In3P2Sb [Imm2] was studied in r²SCAN, where its unit-cell parameter a equals 4.322 Å, its lattice constant b equals 12.98 Å, its c equals 6.117 Å, its mass density equals 5.113 g/cm³, its average nearest-neighbor distance equals 2.600 Å and its mean bond length at the Sb site for 4-fold coordination equals 2.800 Å.

Calcium-site hafnium (Hf_Ca) in cubic Laves phase Pt2Ca (on 1 of 8 sublattice sites) was studied in GGA-PBE, where its unit-cell parameter a equals 7.681 Å, its avg. dopant–NN distance (16 neighbors) equals 3.177 Å and its change in cell volume per atom equals -1.101 %.

SnRbCsCl6 [F-43m] was studied in GGA-PBEsol, where its unit-cell parameter a equals 10.22 Å.

Ga substituting for Si in NaAlSi [P4/nmm] (1 in 8) was studied in r²SCAN, where its unit-cell parameter a equals 4.082 Å, its c equals 7.419 Å, its avg. dopant–NN distance (4 neighbors) equals 2.623 Å and its change in cell volume per atom equals 0.378 %.

MoNbS4 [Cm] was studied in PBE+D3(BJ), where its unit-cell parameter a equals 11.82 Å, its lattice constant b equals 3.233 Å, its c equals 5.609 Å, its mass density equals 4.976 g/cm³, its average nearest-neighbor distance equals 2.415 Å and its angle between the a and c axes of the conventional cell equals 99.09 degrees.

InAlO3 [R3c] was studied in GGA-PBE, where its unit-cell parameter a equals 5.199 Å and its c equals 13.52 Å.

Within GGA-PBE, tin-site iron (Fe_Sn) (next to 3 S and 3 Se) in a sheet of Sn3S2Se4 (on 1 of 9 sublattice sites) is found to have a unit-cell parameter a of 3.782 Å, a lattice constant b of 19.63 Å, a separation of the outermost nuclei along the surface normal of 3.304 Å, an avg. dopant–NN distance (6 neighbors) of 2.409 Å and a per-atom area change ΔA/A_0 of -1.833 %.

Within r²SCAN, SnZrS4 [Imma] is found to have a unit-cell parameter a of 7.340 Å, a lattice constant b of 7.382 Å and a c of 10.59 Å.

Bi substituting for Te (site 2 of 4) in TiPtSe2Te2 [P3m1] (25% Bi) was studied in PBE+D3(BJ), where its unit-cell parameter a equals 3.756 Å, its c equals 22.44 Å, its avg. dopant–NN distance (3 neighbors) equals 2.755 Å and its change in cell volume per atom equals 0.142 %.

ordered AlTe0.25Se0.25S0.5 [P3m1] was studied in PBE+D3(BJ), where its unit-cell parameter a equals 3.723 Å and its c equals 16.16 Å.

Within GGA-PBEsol, zirconium-site niobium (Nb_Zr) in ordered Hf0.25Zr0.25Ti0.5N [Pmmm] (on 1 of 4 sublattice sites) is found to have a unit-cell parameter a of 3.099 Å, a lattice constant b of 4.368 Å, a c of 6.205 Å, an avg. dopant–NN distance (6 neighbors) of 2.193 Å and a change in cell volume per atom of -0.842 %.

Within GGA-PBEsol, Ti2BaPbO6 [P4/mmm] is found to have a unit-cell parameter a of 3.947 Å, a c of 7.881 Å, a mass density of 7.253 g/cm³, an average nearest-neighbor distance of 2.129 Å and a mean bond length at the Pb site for 12-fold coordination of 2.779 Å.

Within GGA-PBE, molybdenum-site antimony (Sb_Mo) in InMo3Se3 [P63/m] (on 1 of 12 sublattice sites) is found to have a unit-cell parameter a of 9.053 Å, a c of 4.566 Å, an avg. dopant–NN distance (10 neighbors) of 2.894 Å and a change in cell volume per atom of 2.201 %.

Within PBE+D3(BJ), aluminum-site tin (Sn_Al) (site 1 of 4) in ordered AlSe0.75S0.25 [P3m1] (on 1 of 16 sublattice sites) is found to have a unit-cell parameter a of 3.705 Å, a c of 16.11 Å, an avg. dopant–NN distance (4 neighbors) of 2.590 Å and a change in cell volume per atom of 0.828 %.

Zinc-site cadmium (Cd_Zn) in ZnK4As2 [R-3m] (on 1 of 4 sublattice sites) was studied in GGA-PBEsol, where its unit-cell parameter a equals 5.694 Å, its c equals 26.91 Å, its avg. dopant–NN distance (2 neighbors) equals 2.457 Å and its change in cell volume per atom equals 1.350 %.

Within GGA-PBE, ZrHf2CN2 [I4/mmm] is found to have a unit-cell parameter a of 3.245 Å, a c of 13.86 Å, a mass density of 11.11 g/cm³, an average nearest-neighbor distance of 2.281 Å and a smallest interatomic separation of 2.266 Å.